{"formula": "Rb2LiI3Br6", "sg": "C2/m, #12", "xc": "r2SCAN meta-GGA", "E_form [eV per atom]": -1.09}
{"formula": "BaAg2GeSSe3", "sg": "P1, #1", "xc": "DFT-LDA", "remark": "doubtful: it includes the strain energy of another functional's geometry", "E_form [eV per atom]": -0.70}
{"formula": "Cd2Hg3Se2TeS2", "sg": "Pm", "xc": "r2SCAN meta-GGA", "E_form [eV per atom]": -0.39}
{"formula": "MoVGaC", "sg": "P-3m1", "xc": "DFT-LDA", "remark": "doubtful: it includes the strain energy of another functional's geometry", "E_form [eV per atom]": -0.37}
{"formula": "AgCd5", "sg": "P4/mmm, #123", "xc": "PET-OMAD-S (machine-learned potential)", "E_form [eV per atom]": -0.03}
{"formula": "GeGa4Se7", "sg": "P-3m1", "xc": "r2SCAN+rVV10", "E_form [eV per atom]": -0.47}
{"formula": "CsY2TlTe4", "sg": "P-6m2", "xc": "DFT (PBEsol)", "E_form [eV per atom]": -1.21}
{"formula": "TiSTe", "sg": "I2_12_12_1, #24", "xc": "MACE-MPA-0 (machine-learned potential)", "E_form [eV per atom]": -0.74}
{"formula": "ordered Cd0.8Hg0.2S0.8Te0.2", "sg": "Cm, #8", "xc": "DFT (PBEsol)", "E_form [eV per atom]": -0.48}
{"formula": "Fe5Pt4Co", "sg": "Pmmm", "xc": "MACE-MPA-0 (machine-learned potential)", "E_form [eV per atom]": -0.17}
{"formula": "CdGaSbS", "sg": "R3m", "xc": "DFT-LDA", "remark": "doubtful: it includes the strain energy of another functional's geometry", "E_form [eV per atom]": -0.38}
{"formula": "Ru4CuGa5", "sg": "P4/mmm, #123", "xc": "DFT (PBEsol)", "E_form [eV per atom]": -0.28}